Calculations on Ge3 N4 O3 Y2 (#113) with r2SCAN meta-GGA yield a formation enthalpy of -1.56 eV per atom.

With GGA-PBEsol, we obtain for Al3 As4 Ga3 P2 (#6) a formation enthalpy of -0.40 eV per atom.